Computed values

aqueous silicon nitride etch step in which water breaks the Si-N bond of the model cluster Si(OH)3-NH2 with the help of F⁻, 3 further explicit waters, etchant at 1 mol/L, associative path by DLPNO-CCSD(T)/CBS//B3LYP-D4 plus ωB97M-V/SMD solvation (remark: this method missed its lab check; the change with temperature is unreliable; a lower path may exist; ωB97M-V's Si-N barriers are far below those from measured etch rates) → log10 of the Eyring rate per bond in s⁻¹ (80 °C, 1 mol/L of etchant) 2.3
Si-N cleavage reaction in the SiN_x wet etch by aqueous H3PO4 (model cluster Si(NHSiH3)2(NH2)-NH2), 3 further explicit waters, etchant at 1 mol/L, associative path by PBE0-D3(BJ)/SMD//B3LYP-D4 (remark: this method missed its lab check; the change with temperature is unreliable; ωB97M-V's Si-N barriers are far below those from measured etch rates) → log10 of the Eyring rate per bond in s⁻¹ (80 °C, 1 mol/L of etchant) 8.7, log10 of the Eyring rate per bond in s⁻¹ (160 °C, 1 mol/L of etchant) 7.8
In–N bond cleavage in In(OH)2(H2O)-NHIn(OH)2(H2O) (a cluster model of InN) by F⁻ in aqueous solution, 3 further explicit waters, etchant at 1 mol/L, a path on which the metal first binds the new group by r²SCAN-D4/SMD//B3LYP-D4 (remark: this method missed its lab check; the change with temperature is unreliable; the metal has fewer neighbors than in many solids, so may react far more easily than its film; the metal may hold too few waters; ωB97M-V's barriers on metals are below measured ones; forms with a further bridge, which can be much lower, were left out) → log10 of the Eyring rate per bond in s⁻¹ (80 °C, 1 mol/L of etchant) 2.4
breaking of the Si-O bond in a cluster model of SiO2, Si(OSiH3)2(OH)-OH, on reaction with H3PO4 in the aqueous phase, 3 further explicit waters, etchant at 1 mol/L, associative path by LC-ωPBE-D3(BJ)/SMD//B3LYP-D4 (remark: this method missed its lab check; the change with temperature is unreliable) → log10 of the Eyring rate per bond in s⁻¹ (80 °C, 1 mol/L of etchant) 2.0, log10 of the Eyring rate per bond in s⁻¹ (160 °C, 1 mol/L of etchant) 2.0
the aqueous cleavage of the Si-O bond of Si(OH)3-OSiF3 (a cluster model of SiO2) by HF with H3O⁺, 3 further explicit waters, etchant at 1 mol/L, its parts already together, associative path by PBE0-D3(BJ)/SMD//B3LYP-D4 (remark: this method missed its lab check; the change with temperature is unreliable) → log10 of the Eyring rate per bond in s⁻¹ (80 °C, 1 mol/L of preassociated etchant) 3.7
Si-O bond breaking by OH⁻(aq) in SiO2 modeled as a Si(OH)2F-OSi(OH)3 cluster, 1 further explicit water, etchant at 1 mol/L, associative path by r²SCAN-D4/SMD//B3LYP-D4 (remark: this method missed its lab check; the change with temperature is unreliable; with so few waters the separated reactants lie too high, so the etchant seems too reactive) → log10 of the Eyring rate per bond in s⁻¹ (80 °C, 1 mol/L of etchant) 6.4
aqueous cleavage of the Si-O bond of Si(OH)3-OGe(OH)3 (a cluster model of SiGe's oxide) by water (helped by H3PO4), 3 further explicit waters, etchant at 1 mol/L, associative path by r²SCAN-D4/SMD//B3LYP-D4 (remark: this method missed its lab check; the change with temperature is unreliable) → log10 of the Eyring rate per bond in s⁻¹ (80 °C, 1 mol/L of etchant) 1.0, log10 of the Eyring rate per bond in s⁻¹ (160 °C, 1 mol/L of etchant) 0.9
the aqueous cleavage of the Si-N bond of Si(NH2)F2-NHSiH3 (a cluster model of silicon nitride) by HF with H3O⁺, 3 further explicit waters, etchant at 1 mol/L, its parts already together, associative path by r²SCAN-D4/SMD//B3LYP-D4 (remark: this method missed its lab check; the change with temperature is unreliable; probably overstates the barrier, as another protonated group would leave first; ωB97M-V's Si-N barriers are far below those from measured etch rates) → log10 of the Eyring rate per bond in s⁻¹ (80 °C, 1 mol/L of preassociated etchant) 6.0
Si(SiH3)2(OH)-SiH3 + H2O (aqueous Si–Si cleavage assisted by H2NCH2CH2NH2, Si cluster model), 3 further explicit waters, etchant at 1 mol/L, associative path by ωB97M-V/C-PCM//B3LYP-D4 (remark: this method missed its lab check; the change with temperature is unreliable) → log10 of the Eyring rate per bond in s⁻¹ (80 °C, 1 mol/L of etchant) 4.0
Ge–H bond cleavage by F⁻ in the germanium cluster model GeH(GeH3)2–H in aqueous solution, 3 further explicit waters, etchant at 1 mol/L, direct path with no adduct by LC-ωPBE-D3(BJ)/SMD//B3LYP-D4 (remark: this method missed its lab check; the change with temperature is unreliable; ωB97M-V's barriers for Ge and SiGe are far above those from measured etch rates) → log10 of the Eyring rate per bond in s⁻¹ (80 °C, 1 mol/L of etchant) -15.4
aqueous cleavage of the Si-Si bond of SiH2(OH)-SiH2BH3⁻ (a cluster model of boron-doped silicon) by HF, 3 further explicit waters, etchant at 1 mol/L, associative path by PBE0-D3(BJ)/SMD//B3LYP-D4 (remark: this method missed its lab check; the change with temperature is unreliable) → log10 of the Eyring rate per bond in s⁻¹ (80 °C, 1 mol/L of etchant) -7.9
aqueous germanium–germanium bond oxidation in the Ge(OH)3–GeH3 cluster model of Ge with HO2⁻ as the oxidant, 3 further explicit waters, etchant at 1 mol/L, multistep oxidation by LC-ωPBE-D3(BJ)/SMD//B3LYP-D4 (remark: this method missed its lab check; the change with temperature is unreliable; ωB97M-V's barriers for Ge and SiGe are far above those from measured etch rates) → log10 of the Eyring rate per bond in s⁻¹ (80 °C, 1 mol/L of etchant) -3.8
aqueous cleavage of the Si-O bond of Si(CH2NH2)(OH)2-OSiH3 (a cluster model of a low-k film or a silane's monolayer) by OH⁻, 3 further explicit waters, etchant at 1 mol/L, associative path by PBE0-D3(BJ)/SMD//B3LYP-D4 (remark: this method missed its lab check; the change with temperature is unreliable) → log10 of the Eyring rate per bond in s⁻¹ (80 °C, 1 mol/L of etchant) 3.1
aqueous cleavage of the Si-C bond of Si(OH)3-C≡CH (a cluster model of a low-k film, as made or after a plasma) by F⁻, 3 further explicit waters, etchant at 1 mol/L, associative path by LC-ωPBE-D3(BJ)/SMD//B3LYP-D4 (remark: this method missed its lab check; the change with temperature is unreliable; B3LYP-D4 and ωB97M-V disagree, so the saddle may be misplaced) → log10 of the Eyring rate per bond in s⁻¹ (80 °C, 1 mol/L of etchant) 1.7
Si-O bond breaking by OH⁻(aq) in SiO2 modeled as a Si(OH)2F-OSiH3 cluster, 1 further explicit water, etchant at 1 mol/L, associative path by DLPNO-CCSD(T)/CBS//B3LYP-D4 plus ωB97M-V/SMD solvation (remark: this method missed its lab check; the change with temperature is unreliable; with so few waters the separated reactants lie too high, so the etchant seems too reactive) → log10 of the Eyring rate per bond in s⁻¹ (80 °C, 1 mol/L of etchant) 4.9
rupture by the aqueous OH⁻ anion of the silicon-silicon bond in the Si(OSiH3)2(SiH3)-SiH3 cluster used to model silicon covered by its native oxide, 3 further explicit waters, etchant at 1 mol/L, associative path by ωB97M-V/C-PCM//B3LYP-D4 (remark: this method missed its lab check; the change with temperature is unreliable; rough, as its top isn't a saddle) → log10 of the Eyring rate per bond in s⁻¹ (80 °C, 1 mol/L of etchant) 5.0
aqueous Ge-H bond breaking on germanium (GeH(GeH3)2-H cluster) with HF as the etching species, 2 further explicit waters, etchant at 1 mol/L, direct path with no adduct by ωB97M-V/C-PCM//B3LYP-D4 (remark: this method missed its lab check; the change with temperature is unreliable; ωB97M-V's barriers for Ge and SiGe are far above those from measured etch rates) → log10 of the Eyring rate per bond in s⁻¹ (80 °C, 1 mol/L of etchant) -14.3
aqueous oxidation of the Si-Sb bond of SiH2(OH)-SbH2 (a cluster model of antimony-doped silicon) by HO2⁻, 3 further explicit waters, etchant at 1 mol/L, multistep oxidation by LC-ωPBE-D3(BJ)/SMD//B3LYP-D4 (remark: this method missed its lab check; the change with temperature is unreliable) → log10 of the Eyring rate per bond in s⁻¹ (80 °C, 1 mol/L of etchant) 5.5
OH⁻-induced Ge–Ge cleavage of GeH2F-GeH3 in water (cluster model for Ge), 3 further explicit waters, etchant at 1 mol/L, associative path by PBE0-D3(BJ)/SMD//B3LYP-D4 (remark: this method missed its lab check; the change with temperature is unreliable; ωB97M-V's barriers for Ge and SiGe are far above those from measured etch rates) → log10 of the Eyring rate per bond in s⁻¹ (80 °C, 1 mol/L of etchant) 0.3
the aqueous cleavage of the Si-F bond of Si(SiH3)3-F (a cluster model of silicon after a halogen's etch) by OH⁻, no further explicit waters, etchant at 1 mol/L, associative path by ωB97M-V/C-PCM//B3LYP-D4 (remark: this method missed its lab check; the change with temperature is unreliable; with so few waters the separated reactants lie too high, so the etchant seems too reactive) → log10 of the Eyring rate per bond in s⁻¹ (80 °C, 1 mol/L of etchant) 8.1
cleavage of the Si–Cl bond in the SiH2(SiH3)–Cl cluster model of halogen-etched silicon by OH⁻ in aqueous solution, 3 further explicit waters, etchant at 1 mol/L, direct path with no adduct by LC-ωPBE-D3(BJ)/SMD//B3LYP-D4 (remark: this method missed its lab check; the change with temperature is unreliable; rough, as its top isn't a saddle) → log10 of the Eyring rate per bond in s⁻¹ (80 °C, 1 mol/L of etchant) 7.1
the aqueous cleavage of the Zr-O bond of Zr(OH)3-OZr(OH)3 (a cluster model of ZrO2) by OH⁻, 3 further explicit waters, etchant at 1 mol/L, hydrolysis by LC-ωPBE-D3(BJ)/SMD//B3LYP-D4 (remark: this method missed its lab check; the change with temperature is unreliable; the metal has fewer neighbors than in many solids, so may react far more easily than its film; the metal may hold too few waters; ωB97M-V's barriers on metals are below measured ones; forms with a further bridge, which can be much lower, were left out) → log10 of the Eyring rate per bond in s⁻¹ (80 °C, 1 mol/L of etchant) 5.3
aqueous cleavage of the Ge-Ge bond of GeH2(GeH3)-GeH3 (a cluster model of germanium) by water (helped by F⁻), 3 further explicit waters, etchant at 1 mol/L, direct path with no adduct by PBE0-D3(BJ)/SMD//B3LYP-D4 (remark: this method missed its lab check; the change with temperature is unreliable; ωB97M-V's barriers for Ge and SiGe are far above those from measured etch rates) → log10 of the Eyring rate per bond in s⁻¹ (80 °C, 1 mol/L of etchant) -10.7
HF-induced splitting of In(OH)2(H2O)-NHIn(OH)2(H2O) (InN model cluster) at its In–N bond with H3O⁺ as co-reactant under aqueous conditions, 3 further explicit waters, etchant at 1 mol/L, its parts already together, a path on which the metal first binds the new group by PBE0-D3(BJ)/SMD//B3LYP-D4 (remark: this method missed its lab check; the change with temperature is unreliable; the metal has fewer neighbors than in many solids, so may react far more easily than its film; the metal may hold too few waters; ωB97M-V's barriers on metals are below measured ones; forms with a further bridge, which can be much lower, were left out) → log10 of the Eyring rate per bond in s⁻¹ (80 °C, 1 mol/L of preassociated etchant) 3.3